First-principles data

When the (100) surface plane of orthorhombic UMoC<sub>2</sub> (uranium molybdenum carbide) (space group No. 62) (11.2-Å-thick slab) is calculated with MACE-MPA-0 (machine-learned potential), the surface energy σ is 3.1 J m-2. When the (001) surface plane of orthorhombic Cu-Zn-Al compound Cu<sub>3</sub>ZnAl<sub>2</sub> (space group No. 74) (12.5-Å-thick slab) is calculated with r²SCAN+rVV10 (remark: doubtful: it includes the strain energy of another functional's geometry), the surface energy σ is 1.4 J m-2. When the (100) surface plane of tetragonal Co-Pt-Cu compound CoPtCu (space group No. 107) (10.6-Å-thick slab) is calculated with EAM (force field), the surface energy σ is 2.5 J m-2. We ran SevenNet-0 (machine-learned potential) on the (010) surface plane of monoclinic Ca<sub>6</sub>O<sub>5</sub>F (space group No. 12) (10.1-Å-thick slab) and found that its surface energy σ is 0.8 J m-2. We ran PBEsol on the (001) surface plane of tetragonal Ta<sub>5</sub>Sb<sub>4</sub> (tantalum antimonide) (space group No. 87) (3.5-Å-thick slab) and found that its surface energy σ is 1.8 J m-2. We ran GAM on the (101) surface plane of tetragonal Hf<sub>3</sub>Si<sub>2</sub> (hafnium silicide) (space group No. 127) (4.8-Å-thick slab) (remark: doubtful: it includes the strain energy of another functional's geometry) and found that its surface energy σ is 3.0 J m-2. When the (010) surface plane of orthorhombic Sc<sub>2</sub>BiSbO<sub>8</sub> (space group No. 65) (3.5-Å-thick slab) is calculated with r2SCAN, the surface energy σ is 1.1 J m-2. When the (100) surface of MgPb6S7 (space group C2/m) (12.9 Å film) is calculated with MACE-MPA-0 (machine-learned potential), the surface energy σ is 0.2 J m-2. When the (001) surface plane of monoclinic LiPoO<sub>2</sub>Br (space group No. 11) (7.2-Å-thick slab) is calculated with r²SCAN+D3(BJ)-ATM, the surface energy σ is 0.9 J m-2. When the (11-20) surface plane of trigonal CaY<sub>2</sub>Te<sub>3</sub> (calcium yttrium telluride) (space group No. 164) (6.5-Å-thick slab) is calculated with PBEsol, the surface energy σ is 0.8 J m-2. When the (010) surface of InGaP2 (space group Cm) (10.0 Å film) is calculated with PET-OMat-S+D3(BJ) (machine-learned potential), the surface energy σ is 0.9 J m-2. When the (11-20) surface plane of rhombohedral Rh-Co compound Rh<sub>2</sub>Co<sub>3</sub> (space group No. 166) (10.3-Å-thick slab) is calculated with optPBE-vdW (remark: doubtful: it includes the strain energy of another functional's geometry), the surface energy σ is 2.3 J m-2. When the (010) surface of MgCd2SSe2 (space group Cmc21) (3.6 Å film) is calculated with MACE-MPA-0 (machine-learned potential), the surface energy σ is 0.3 J m-2. We ran LDA on the (010) surface plane of monoclinic LiAuS<sub>2</sub> (lithium gold sulfide) (space group No. 12) (12.4-Å-thick slab) (remark: doubtful: it includes the strain energy of another functional's geometry) and found that its surface energy σ is 1.1 J m-2. We ran MS-PBEl on the (100) surface of Pt3Pd7 (space group C2/m) (6.9 Å film) (remark: doubtful: it includes the strain energy of another functional's geometry) and found that its surface energy σ is 1.9 J m-2. We ran BEEF-vdW on a (11-20)-oriented surface of Nb3WCN3 (space group No. 156) (7.3 Å film) (remark: doubtful: it includes the strain energy of another functional's geometry) and found that its surface energy σ is 3.1 J m-2. We ran HSE06 on the (110) surface plane of tetragonal Nb-Ru-Co-Al compound NbRu<sub>3</sub>Co<sub>2</sub>Al<sub>4</sub> (space group No. 99) (8.5-Å-thick slab) (remark: doubtful: it includes the strain energy of another functional's geometry) and found that its surface energy σ is 2.3 J m-2. When the (10-10) surface plane of hexagonal Mo-Ni compound MoNi<sub>2</sub> (space group No. 191) (10.5-Å-thick slab) is calculated with PET-OMat-S (machine-learned potential), the surface energy σ is 2.5 J m-2. When the (11-20) surface plane of rhombohedral Ta-Mo compound TaMo<sub>6</sub> (space group No. 148) (11.8-Å-thick slab) is calculated with PBEsol, the surface energy σ is 3.4 J m-2. We ran PBEsol on the (001) surface plane of orthorhombic CaLaSi<sub>2</sub> (calcium lanthanum silicide) (space group No. 63) (16.4-Å-thick slab) and found that its surface energy σ is 1.1 J m-2. When the (001) surface plane of tetragonal Y<sub>4</sub>Ge<sub>2</sub>N (space group No. 139) (15.1-Å-thick slab) is calculated with optB88-vdW (remark: doubtful: it includes the strain energy of another functional's geometry), the surface energy σ is 1.0 J m-2. When the (010) surface plane of monoclinic La<sub>6</sub>BiSe<sub>5</sub> (lanthanum bismuth selenide) (space group No. 12) (6.5-Å-thick slab) is calculated with HSE06 (remark: doubtful: it includes the strain energy of another functional's geometry), the surface energy σ is 0.9 J m-2. We ran HSE06 on the (001) surface plane of orthorhombic ZrCoGe (zirconium cobalt germanide) (space group No. 62) (10.7-Å-thick slab) (remark: doubtful: it includes the strain energy of another functional's geometry) and found that its surface energy σ is 2.7 J m-2. When the (100) surface plane of orthorhombic ordered In<sub>0.5</sub>Ga<sub>0.5</sub>N (space group No. 26) (8.3-Å-thick slab) is calculated with BEEF-vdW (remark: doubtful: it includes the strain energy of another functional's geometry), the surface energy σ is 1.5 J m-2. When the (010) surface plane of orthorhombic ordered In<sub>0.2</sub>Ga<sub>0.2</sub>Al<sub>0.6</sub>P (space group No. 44) (7.8-Å-thick slab) is calculated with optB88-vdW (remark: doubtful: it includes the strain energy of another functional's geometry), the surface energy σ is 1.0 J m-2. When the (100) surface plane of tetragonal Ag-Sn-Bi compound AgSnBi (space group No. 107) (6.7-Å-thick slab) is calculated with HISS (remark: doubtful: it includes the strain energy of another functional's geometry), the surface energy σ is 0.4 J m-2. When the (10-10) surface of Sc2Pt3Sn (space group P-3m1) (4.0 Å film) is calculated with vdW-DF3-opt2 (remark: doubtful: it includes the strain energy of another functional's geometry), the surface energy σ is 1.4 J m-2. We ran r2SCAN on the (100) surface plane of tetragonal ordered PbS<sub>0.2</sub>Se<sub>0.4</sub>Te<sub>0.4</sub> (space group No. 107) (9.3-Å-thick slab) and found that its surface energy σ is 0.2 J m-2. We ran r2SCAN on the (101) surface plane of rutile-type SiO<sub>2</sub> (9.0-Å-thick slab) and found that its surface energy σ is 2.2 J m-2. Experiment gives SiO2 (amorphous) a mean surface energy of 0.27 J/m² (surface enthalpy). When the (10-11) surface plane of trigonal RaCa<sub>2</sub>Sb<sub>2</sub> (radium calcium antimonide) (space group No. 164) (11.9-Å-thick slab) is calculated with N12, the surface energy σ is 0.3 J m-2. We ran PBEsol on the (010) surface plane of orthorhombic GaAlS<sub>3</sub> (gallium aluminum sulfide) (space group No. 62) (7.1-Å-thick slab) and found that its surface energy σ is 0.5 J m-2. We ran PBEsol on the (001) surface plane of monoclinic Y-Sc compound Y<sub>3</sub>Sc<sub>2</sub> (space group No. 15) (4.1-Å-thick slab) and found that its surface energy σ is 1.3 J m-2.